Crystal & Space group & Case & Functional & Remark & Result \\
\hline
β-SnB$_4$O$_7$ & - & hole carriers & r2SCAN with spin–orbit coupling & - & absolute Seebeck coefficient S(T = 600 K) at doping level N = 1e+18 cm⁻³ 670 μV/K; absolute Seebeck coefficient S(T = 600 K) at doping level N = 1e+19 cm⁻³ 472 μV/K; absolute Seebeck coefficient S(T = 600 K) at doping level N = 1e+20 cm⁻³ 280 μV/K; absolute Seebeck coefficient S(T = 600 K) at doping level N = 1e+21 cm⁻³ 127 μV/K \\
LiSrBO$_3$ & P2$_1$/c & - & r2SCAN & - & ion-clamped dielectric constant 2.80; phonon contribution to the static permittivity 5.65; RI 1.67; birefringence Δn 0.080; optical reflectivity at photon energies below E$_g$ 0.063; clamped-ion polarisability 6.27 Å³ per formula unit \\
Cu$_3$VSe$_2$S$_2$ & Cmm2 & - & r2SCAN & signs depend on the cell's orientation & r33 Pockels coefficient 0.58 pm/V; r23 Pockels coefficient 0.38 pm/V; r51 Pockels coefficient -0.25 pm/V; r42 Pockels coefficient 0.24 pm/V; r13 Pockels coefficient 0.02 pm/V \\
In$_2$CrVO$_6$ & R3 & - & r2SCAN+U and HSE06 & signs depend on the cell's orientation & piezoelectric constant e$_{11}$ -0.49 C/m2; piezoelectric constant e$_{14}$ 0.30 C/m2; piezoelectric constant e$_{15}$ -0.67 C/m2; piezoelectric constant e$_{22}$ -0.50 C/m2; piezoelectric constant e$_{31}$ 0.14 C/m2; piezoelectric constant e$_{33}$ 1.52 C/m2 \\
AlLiSe2 & Pna2_1 & mobile electrons & r2SCAN with spin–orbit coupling & - & absolute Seebeck coefficient S(T = 900 K) at doping level N = 1e+18 cm⁻³ -681 μV/K; absolute Seebeck coefficient S(T = 900 K) at doping level N = 1e+19 cm⁻³ -484 μV/K; absolute Seebeck coefficient S(T = 900 K) at doping level N = 1e+20 cm⁻³ -300 μV/K; absolute Seebeck coefficient S(T = 900 K) at doping level N = 1e+21 cm⁻³ -133 μV/K \\
Cu3Ga3SiSe8 & P-4 & - & r2SCAN & - & max. longitudinal piezo coefficient e 0.03 C/m2; maximum longitudinal piezoelectric strain constant 0.4 pC/N; maximum piezoelectric strain constant in shear 1.6 pC/N; absolute value of the hydrostatic piezoelectric modulus d$_h$ 0.0 pC/N; maximum longitudinal g coefficient 4.0 mV m/N; maximum k_t² 0.0 % \\
Sr$_3$GeO & Pnma & - & r2SCAN+rVV10 & - & vibrational free energy at 50 K 28 meV atom⁻¹; vibrational free energy at 100 K 23 meV atom⁻¹; vibrational free energy at 200 K 0.0 meV atom⁻¹; vibrational free energy at 298 K -34 meV atom⁻¹; vibrational free energy at 600 K -180 meV atom⁻¹; vibrational free energy at 1000 K -433 meV atom⁻¹ \\
Hg$_2$Mn$_3$O$_8$ & C2/m & calculated at 300 K & r2SCAN+U & - & 100 × F$_{cubic}$/F$_{harmonic}$ at classical thermal displacements 14; percentage contribution of four-phonon processes to the scattering of heat-carrying phonons 7; percentage contribution of tunneling to thermal conductivity 6 \\
SrCl$_2$·6H$_2$O & P321 & - & r2SCAN+rVV10 & - & calculated electronic band gap 5.5 eV \\
rhombohedral BaTiO3 & R3m & - & r2SCAN & - & root-mean-square displacement of Ba along one axis at 298 K 0.071 Å; root-mean-square displacement of Ti along one axis at 298 K 0.063 Å; root-mean-square displacement of O along one axis at 298 K 0.079 Å \\
MgNiF4 & I41md & - & r2SCAN+U and HSE06 & - & max. longitudinal piezo coefficient e 0.00 C/m2; maximum longitudinal piezoelectric strain constant 0.0 pC/N; maximum piezoelectric strain constant in shear 0.2 pC/N; absolute value of the hydrostatic piezoelectric modulus d$_h$ 0.1 pC/N; maximum longitudinal g coefficient 1.0 mV m/N; maximum k_t² 0.0 % \\
AlB2-type YB$_2$ & P6/mmm & B 1s XPS peak & HSE06 & - & binding energy relative to the Fermi level 186.74 eV \\